Relaxed structures from a DFT study of TiI4 adsorbed on TiN(111), with a full layer of NH in the places of the next N

They can include metastable forms and reference structures, such as a clean host or a free molecule. Learned potentials proposed many of the starting structures, and made any amorphous part.

A slab (H12I4N48O12Ti49), relaxed in r2SCAN+rVV10 with the first 48 atoms held:
125
Lattice="10.3475 0 0 -5.1737 8.9612 0 0 0 31" pbc="T T F"
O 1.725 0 5
O 6.898 0 5
O -0.862 1.494 5
O 4.311 1.494 5
O 1.725 2.987 5
O 6.898 2.987 5
O -0.862 4.481 5
O 4.311 4.481 5
O -3.449 5.974 5
O 1.725 5.974 5
O -0.862 7.468 5
O 4.311 7.468 5
Ti 3.449 0 5.95
Ti 8.623 0 5.95
Ti 0.862 1.494 5.95
Ti 6.036 1.494 5.95
Ti -1.725 2.987 5.95
Ti 3.449 2.987 5.95
Ti 0.862 4.481 5.95
Ti 6.036 4.481 5.95
Ti -1.725 5.974 5.95
Ti 3.449 5.974 5.95
Ti -4.311 7.468 5.95
Ti 0.862 7.468 5.95
N 0 0 7.17
N 5.174 0 7.17
N 2.587 1.494 7.17
N 7.761 1.494 7.17
N 0 2.987 7.17
N 5.174 2.987 7.17
N -2.587 4.481 7.17
N 2.587 4.481 7.17
N 0 5.974 7.17
N 5.174 5.974 7.17
N -2.587 7.468 7.17
N 2.587 7.468 7.17
Ti 1.725 0 8.389
Ti 6.898 0 8.389
Ti -0.862 1.494 8.389
Ti 4.311 1.494 8.389
Ti 1.725 2.987 8.389
Ti 6.898 2.987 8.389
Ti -0.862 4.481 8.389
Ti 4.311 4.481 8.389
Ti -3.449 5.974 8.389
Ti 1.725 5.974 8.389
Ti -0.862 7.468 8.389
Ti 4.311 7.468 8.389
N 8.624 -0.001 9.612
N 0.86 1.489 9.613
N 6.037 1.497 9.609
N 3.446 2.987 9.611
N 8.619 2.989 9.609
N 0.861 4.477 9.609
N 6.033 4.486 9.61
N -1.721 5.978 9.611
N 3.447 5.972 9.614
N -4.309 7.468 9.614
N 0.868 7.468 9.612
N -1.72 8.96 9.609
Ti 5.182 0.005 10.828
Ti 2.585 1.484 10.826
Ti 7.764 1.491 10.84
Ti -0.008 2.985 10.829
Ti 5.17 2.997 10.818
Ti -2.592 4.49 10.818
Ti 2.576 4.478 10.842
Ti 0.011 5.973 10.826
Ti 5.171 5.98 10.843
Ti -2.577 7.476 10.843
Ti 2.599 7.472 10.841
Ti 5.165 8.954 10.839
N 6.907 0.008 12.048
N 4.306 1.495 12.045
N 9.475 1.49 12.048
N 1.715 2.977 12.048
N 6.897 2.991 12.038
N -0.861 4.487 12.045
N 4.309 4.476 12.048
N -3.444 5.975 12.047
N 1.732 5.977 12.055
N -0.848 7.472 12.051
N 4.309 7.474 12.074
N -3.453 8.957 12.053
Ti 0.867 1.52 13.239
Ti 0.846 7.482 13.245
Ti 3.444 0.002 13.32
Ti 8.607 0.033 13.303
Ti 6.036 1.493 13.281
Ti -1.716 2.992 13.289
Ti 3.453 2.991 13.301
Ti 0.871 4.491 13.316
Ti 6.041 4.478 13.283
Ti -1.723 5.979 13.3
Ti 3.468 5.966 13.287
Ti 6.04 7.452 13.285
N 5.174 0 14.319
N 7.752 1.519 14.344
N 0.002 2.989 14.316
N 5.173 2.985 14.347
N -2.586 4.484 14.349
N 2.583 4.472 14.321
N 5.182 5.953 14.343
N -2.579 7.469 14.325
N 2.567 1.484 14.356
N 0.02 5.987 14.356
N 2.695 7.492 14.526
N 5.101 8.867 14.526
H 0.445 0.465 15.225
H 1.973 7.28 15.231
H -0.028 2.909 15.341
H 2.623 4.548 15.35
H 0.075 8.953 15.344
H 2.561 1.522 15.374
H 7.675 1.575 15.363
H 5.181 2.968 15.366
H 7.753 4.473 15.367
H 5.282 5.824 15.353
H -0.019 5.98 15.375
H -2.679 7.457 15.351
Ti 3.954 8.097 16.173
I -0.412 1.586 17.419
I 3.142 5.671 17.42
I -3.984 7.273 17.405
I 1.543 8.945 17.397

A slab (H12I4N48O12Ti49, net moment 0.8 μB), relaxed in r2SCAN+rVV10 with the first 48 atoms held:
125
Lattice="10.3475 0 0 -5.1737 8.9612 0 0 0 31" pbc="T T F"
O 1.725 0 5
O 6.898 0 5
O -0.862 1.494 5
O 4.311 1.494 5
O 1.725 2.987 5
O 6.898 2.987 5
O -0.862 4.481 5
O 4.311 4.481 5
O -3.449 5.974 5
O 1.725 5.974 5
O -0.862 7.468 5
O 4.311 7.468 5
Ti 3.449 0 5.95
Ti 8.623 0 5.95
Ti 0.862 1.494 5.95
Ti 6.036 1.494 5.95
Ti -1.725 2.987 5.95
Ti 3.449 2.987 5.95
Ti 0.862 4.481 5.95
Ti 6.036 4.481 5.95
Ti -1.725 5.974 5.95
Ti 3.449 5.974 5.95
Ti -4.311 7.468 5.95
Ti 0.862 7.468 5.95
N 0 0 7.17
N 5.174 0 7.17
N 2.587 1.494 7.17
N 7.761 1.494 7.17
N 0 2.987 7.17
N 5.174 2.987 7.17
N -2.587 4.481 7.17
N 2.587 4.481 7.17
N 0 5.974 7.17
N 5.174 5.974 7.17
N -2.587 7.468 7.17
N 2.587 7.468 7.17
Ti 1.725 0 8.389
Ti 6.898 0 8.389
Ti -0.862 1.494 8.389
Ti 4.311 1.494 8.389
Ti 1.725 2.987 8.389
Ti 6.898 2.987 8.389
Ti -0.862 4.481 8.389
Ti 4.311 4.481 8.389
Ti -3.449 5.974 8.389
Ti 1.725 5.974 8.389
Ti -0.862 7.468 8.389
Ti 4.311 7.468 8.389
N 3.45 0.001 9.609
N 8.622 0 9.61
N 0.862 1.494 9.608
N 6.036 1.494 9.61
N -1.725 2.987 9.61
N 3.45 2.989 9.61
N 0.863 4.481 9.611
N 6.037 4.481 9.61
N -1.723 5.973 9.61
N 3.449 5.975 9.611
N -4.311 7.468 9.609
N 0.862 7.468 9.611
Ti 0 0.001 10.826
Ti 5.175 0.002 10.831
Ti 2.588 1.496 10.826
Ti 7.759 1.494 10.832
Ti 0 2.989 10.83
Ti 5.175 2.99 10.832
Ti -2.585 4.48 10.832
Ti 2.588 4.484 10.833
Ti 0.002 5.974 10.833
Ti 5.174 5.975 10.83
Ti -2.585 7.468 10.826
Ti 2.586 7.469 10.833
N 1.725 0.001 12.042
N -0.863 1.495 12.046
N 4.313 1.494 12.046
N 1.725 2.989 12.047
N -3.449 5.973 12.046
N -0.861 7.468 12.048
N 4.311 7.467 12.047
N 6.898 0.001 12.052
N 6.899 2.988 12.053
N -0.862 4.481 12.052
N 4.312 4.482 12.052
N 1.725 5.975 12.055
Ti 3.451 0.004 13.287
Ti 8.63 0.006 13.289
Ti 0.866 1.498 13.287
Ti 6.041 1.496 13.298
Ti -1.721 2.994 13.298
Ti 3.451 2.988 13.289
Ti 0.863 4.485 13.298
Ti 6.036 4.485 13.298
Ti -1.725 5.982 13.29
Ti 3.453 5.977 13.299
Ti -4.309 7.473 13.286
Ti 0.866 7.474 13.299
N 5.173 0.001 14.347
N 2.584 1.494 14.336
N 0.001 2.987 14.346
N 5.175 5.976 14.346
N -2.585 7.473 14.337
N -5.17 8.959 14.336
N 7.766 1.494 14.352
N 5.172 2.985 14.353
N -2.588 4.486 14.353
N 2.587 4.478 14.353
N -0.002 5.977 14.354
N 2.591 7.47 14.354
H -0.003 0.027 15.356
H 5.107 0.015 15.363
H 2.611 1.469 15.356
H 7.792 1.472 15.369
H 0.01 2.913 15.363
H 5.143 2.96 15.369
H 2.591 4.446 15.369
H -2.595 4.504 15.37
H -0.03 5.972 15.37
H 5.223 6.015 15.363
H -2.624 7.451 15.356
H 2.605 7.484 15.37
I 3.923 1.06 17.79
I -0.378 1.395 17.755
I -3.655 6.484 17.787
Ti 1.673 0.003 18.679
I 1.544 0.09 21.235

A slab (H12I4N48O12Ti49, net moment 0.6 μB), relaxed in rev-vdW-DF2 with the first 48 atoms held:
125
Lattice="10.362 0 0 -5.181 8.9737 0 0 0 31.0434" pbc="T T F"
O 1.727 0 5.007
O 6.908 0 5.007
O -0.863 1.496 5.007
O 4.317 1.496 5.007
O 1.727 2.991 5.007
O 6.908 2.991 5.007
O -0.863 4.487 5.007
O 4.317 4.487 5.007
O -3.454 5.982 5.007
O 1.727 5.982 5.007
O -0.863 7.479 5.007
O 4.317 7.479 5.007
Ti 3.454 0 5.958
Ti 8.635 0 5.958
Ti 0.863 1.496 5.958
Ti 6.045 1.496 5.958
Ti -1.727 2.991 5.958
Ti 3.454 2.991 5.958
Ti 0.863 4.487 5.958
Ti 6.045 4.487 5.958
Ti -1.727 5.982 5.958
Ti 3.454 5.982 5.958
Ti -4.317 7.479 5.958
Ti 0.863 7.479 5.958
N 0 0 7.18
N 5.181 0 7.18
N 2.591 1.496 7.18
N 7.772 1.496 7.18
N 0 2.991 7.18
N 5.181 2.991 7.18
N -2.591 4.487 7.18
N 2.591 4.487 7.18
N 0 5.982 7.18
N 5.181 5.982 7.18
N -2.591 7.479 7.18
N 2.591 7.479 7.18
Ti 1.727 0 8.401
Ti 6.908 0 8.401
Ti -0.863 1.496 8.401
Ti 4.317 1.496 8.401
Ti 1.727 2.991 8.401
Ti 6.908 2.991 8.401
Ti -0.863 4.487 8.401
Ti 4.317 4.487 8.401
Ti -3.454 5.982 8.401
Ti 1.727 5.982 8.401
Ti -0.863 7.479 8.401
Ti 4.317 7.479 8.401
N 3.455 0.001 9.622
N 8.634 0.001 9.623
N 0.864 1.497 9.622
N 6.044 1.497 9.623
N -1.727 2.992 9.623
N 3.455 2.993 9.623
N 0.864 4.488 9.624
N 6.045 4.488 9.623
N -1.726 5.982 9.623
N 3.454 5.984 9.624
N -4.317 7.478 9.622
N 0.864 7.478 9.624
Ti 0 0.002 10.844
Ti 5.183 0.002 10.847
Ti 2.592 1.499 10.843
Ti 7.771 1.497 10.848
Ti 0 2.994 10.847
Ti 5.183 2.995 10.848
Ti -2.589 4.487 10.848
Ti 2.592 4.49 10.849
Ti 0.002 5.983 10.849
Ti 5.182 5.984 10.847
Ti -2.589 7.479 10.844
Ti 2.59 7.48 10.849
N 1.727 0.001 12.059
N 6.908 0.001 12.068
N -0.864 1.498 12.063
N 4.319 1.497 12.063
N 1.727 2.994 12.064
N 6.908 2.992 12.069
N -0.863 4.488 12.068
N 4.318 4.488 12.068
N -3.454 5.982 12.063
N 1.727 5.984 12.071
N -0.862 7.479 12.064
N 4.317 7.478 12.064
Ti 3.455 0.003 13.299
Ti 8.64 0.005 13.302
Ti 0.867 1.499 13.299
Ti 6.048 1.498 13.31
Ti -1.724 2.997 13.31
Ti 3.455 2.992 13.302
Ti 0.864 4.49 13.311
Ti 6.044 4.491 13.31
Ti -1.727 5.989 13.302
Ti 3.457 5.985 13.311
Ti -4.316 7.484 13.299
Ti 0.866 7.484 13.311
N 5.18 0.001 14.375
N 2.587 1.496 14.366
N 7.775 1.496 14.38
N 0.001 2.991 14.375
N 5.179 2.99 14.38
N -2.592 4.492 14.38
N 2.591 4.485 14.381
N -0.002 5.985 14.381
N 5.182 5.985 14.375
N -2.589 7.483 14.366
N 2.593 7.481 14.381
N -5.178 8.972 14.366
H -0.003 0.021 15.393
H 5.124 0.009 15.401
H 2.61 1.476 15.393
H 7.789 1.477 15.405
H 0.011 2.933 15.401
H 5.156 2.974 15.405
H -2.593 4.505 15.405
H 2.595 4.46 15.405
H -0.026 5.981 15.406
H 5.216 6.016 15.401
H -2.618 7.46 15.393
H 2.601 7.49 15.406
I 3.94 1.089 17.879
I -0.336 1.371 17.877
I -3.621 6.503 17.878
Ti -3.461 8.971 18.743
I -3.462 8.972 21.301

A slab (H12I4N48O12Ti49, net moment 0.6 μB), relaxed in vdW-DF2 with the first 48 atoms held:
125
Lattice="10.6041 0 0 -5.3021 9.1834 0 0 0 31.7688" pbc="T T F"
O 1.768 0 5.124
O 7.069 0 5.124
O -0.883 1.531 5.124
O 4.418 1.531 5.124
O 1.768 3.061 5.124
O 7.069 3.061 5.124
O -0.883 4.592 5.124
O 4.418 4.592 5.124
O -3.535 6.122 5.124
O 1.768 6.122 5.124
O -0.883 7.653 5.124
O 4.418 7.653 5.124
Ti 3.534 0 6.098
Ti 8.837 0 6.098
Ti 0.883 1.531 6.098
Ti 6.186 1.531 6.098
Ti -1.768 3.061 6.098
Ti 3.534 3.061 6.098
Ti 0.883 4.592 6.098
Ti 6.186 4.592 6.098
Ti -1.768 6.122 6.098
Ti 3.534 6.122 6.098
Ti -4.418 7.653 6.098
Ti 0.883 7.653 6.098
N 0 0 7.348
N 5.302 0 7.348
N 2.651 1.531 7.348
N 7.953 1.531 7.348
N 0 3.061 7.348
N 5.302 3.061 7.348
N -2.651 4.592 7.348
N 2.651 4.592 7.348
N 0 6.122 7.348
N 5.302 6.122 7.348
N -2.651 7.653 7.348
N 2.651 7.653 7.348
Ti 1.768 0 8.597
Ti 7.069 0 8.597
Ti -0.883 1.531 8.597
Ti 4.418 1.531 8.597
Ti 1.768 3.061 8.597
Ti 7.069 3.061 8.597
Ti -0.883 4.592 8.597
Ti 4.418 4.592 8.597
Ti -3.535 6.122 8.597
Ti 1.768 6.122 8.597
Ti -0.883 7.653 8.597
Ti 4.418 7.653 8.597
N 3.535 0.001 9.846
N 8.836 0.001 9.847
N 0.884 1.532 9.846
N 6.186 1.532 9.847
N -1.767 3.061 9.847
N 3.536 3.063 9.847
N 0.884 4.592 9.848
N 6.186 4.592 9.848
N -1.766 6.122 9.847
N 3.535 6.123 9.848
N -4.418 7.653 9.846
N 0.884 7.653 9.848
Ti 0 0.001 11.095
Ti 5.304 0.002 11.1
Ti 2.652 1.533 11.095
Ti 7.952 1.532 11.101
Ti 0 3.063 11.1
Ti 5.304 3.064 11.101
Ti -2.649 4.592 11.101
Ti 2.652 4.595 11.102
Ti 0.002 6.123 11.102
Ti 5.303 6.123 11.1
Ti -2.649 7.654 11.096
Ti 2.65 7.654 11.102
N 1.768 0.001 12.338
N 7.069 0.001 12.347
N -0.884 1.532 12.341
N 4.42 1.532 12.342
N 1.767 3.063 12.342
N 7.07 3.062 12.348
N -0.883 4.592 12.346
N 4.419 4.593 12.346
N -3.535 6.121 12.342
N 1.768 6.123 12.349
N -0.882 7.653 12.343
N 4.418 7.652 12.342
Ti 3.536 0.003 13.615
Ti 8.842 0.005 13.617
Ti 0.887 1.534 13.615
Ti 6.19 1.533 13.626
Ti -1.764 3.067 13.626
Ti 3.536 3.062 13.617
Ti 0.884 4.595 13.627
Ti 6.186 4.595 13.626
Ti -1.767 6.128 13.617
Ti 3.538 6.125 13.627
Ti -4.417 7.658 13.615
Ti 0.887 7.658 13.627
N 5.301 0.001 14.689
N 2.648 1.53 14.677
N 7.957 1.53 14.693
N 0.001 3.06 14.688
N 5.3 3.06 14.693
N -2.651 4.595 14.693
N 2.652 4.59 14.694
N -0.002 6.124 14.694
N 5.303 6.125 14.688
N -2.65 7.656 14.677
N 2.654 7.655 14.694
N -5.299 9.182 14.677
H -0.007 0.018 15.699
H 5.26 0.009 15.71
H 2.669 1.521 15.698
H 7.971 1.516 15.714
H 0.008 3.016 15.709
H 5.282 3.048 15.714
H -2.652 4.609 15.714
H 2.656 4.569 15.714
H -0.021 6.121 15.714
H 5.331 6.149 15.709
H -2.67 7.636 15.699
H 2.663 7.665 15.714
I 3.997 1.151 18.302
I -0.374 1.392 18.293
I -3.694 6.673 18.3
Ti 1.741 0.013 19.19
I 1.728 0.021 21.8
